Simulation summary

crystal & symmetry & system & theory & remark & result \\
\hline
Gd$_{3}$Ga$_{5}$O$_{12}$ & #230 & ion: H, by: interstitial, directions: 1 & a search for hops corrected in HSE06 (with a learned potential, which alone relaxed some or all structures) & - & lowest barrier to long-range interstitial H migration with the HSE06 hybrid functional 0.507 eV \\
HfSe$_{2}$S(102) surface & #11 & - & r2SCAN & - & surface energy σ 0.1 J/m² \\
KNa3Al4S6 & C2/m & - & HSE06 & - & calculated smallest direct band-gap energy E$_{g}$,dir 3.30 eV \\
DyGa & Cmcm & - & r2SCAN+rVV10 & - & elongation of the equilibrium morphology 1.05; flatness of the crystal's equilibrium form 1.23; percentage of total facet area from the dominant form in the equilibrium morphology 48 %; mean surface energy of the equilibrium morphology 1.27 J/m²; formation energy of a 5-nanometer particle -0.512 eV per atom; sphericity (Wulff construction) 0.90 \\
Sm$_{3}$Au$_{3}$Sb$_{4}$ & #220 & - & r2SCANh & - & E$_{f}$ -1.0 eV per atom \\
Zn$_{4}$Ta$_{2}$O$_{9}$ & #165 & start: r²SCAN & GW (G₀W₀@r2SCAN) & - & calculated energy band gap 5.2 eV \\
LaSbO$_{4}$(001) surface & #14 & - & r2SCAN+rVV10 & - & surface energy σ 0.9 J/m² \\
orthorhombic gadolinium orthoferrite & - & - & r2SCAN & - & modulus of rigidity (G) 85 GPa; Young's modulus 221 GPa \\
PbTi$_{8}$O$_{3}$(CO$_{3}$)$_{15}$ & #1 & - & r2SCANh & - & calculated energy band gap 3.0 eV \\
ScZr$_{3}$Sb$_{2}$ & #107 & - & r2SCAN & - & net magnetization 0.0 μ_B/atom \\
Sb$_{2}$AsTe & #166 & - & r2SCAN+rVV10 & - & volume per atom 27 A^3/atom \\
AgCr3O8 & C2/m & - & HSE06 & - & calculated energy band gap 2.9 eV \\
orthorhombic TmMnO$_{3}$ & - & - & r2SCAN & - & crystal density 8.28 g/cm^3; energy relative to competing phases 27 meV per atom \\
Fe$_{7}$Sc(PO$_{4}$)$_{8}$ & #1 & - & r2SCAN+U & - & volume per atom 16 A^3/atom \\
Sr$_{4}$Zr$_{4}$O$_{11}$ & #6 & point defect Al$_{i}$ & r2SCAN & - & single-atom aluminum binding energy in the host -4.35 eV; voltage for inserting one aluminum atom -1.45 V; V(host + one Al atom) − V(host) 14.7 Å³; change in total cell magnetisation on addition of one aluminum atom 1 μ_B \\
InSiSe$_{3}$ & #148 & - & r2SCAN & - & bulk modulus B 24 GPa \\
BiCuP$_{2}$Se$_{6}$(0001) surface & #148 & - & r2SCAN+rVV10 & - & ionisation energy 5.9 eV \\
LaIrO$_{3}$ & #62 & - & HSE06 & - & calculated smallest direct band-gap energy E$_{g}$,dir 2.30 eV \\
Ti3Pd7 & C2/m & (110) surface & r2SCAN & - & surface energy σ 2.0 J/m² \\
Pr3Th5As8 & R-3m & interstitial Si & r2SCAN+rVV10 & 4f moments left out & V(host + one Si atom) − V(host) 16.8 Å³; change in total cell magnetisation on addition of one silicon atom 0.00 μ_B \\
Ba12La7TmTi8Nb8O60 & P3m1 & - & HSE06 & 4f levels left out & calculated energy band gap 4.0 eV \\
Cu$_{2}$BeSiTe$_{4}$ & #82 & - & r2SCAN+rVV10 & - & net magnetization 0.0 μ_B/atom \\
Ag$_{2}$HgGeTe$_{2}$Se$_{2}$(100) surface & #5 & - & r2SCAN+rVV10 & - & semilocal electron affinity χ = E$_{vac}$ − E$_{C}$ 4.62 eV; E$_{vac}$ − E$_{VBM}$ (semilocal DFT) 4.87 eV \\
Ag4Sn3Se8 & R-3m & (02-21) surface & r2SCAN+rVV10 & - & surface energy σ 0.5 J/m² \\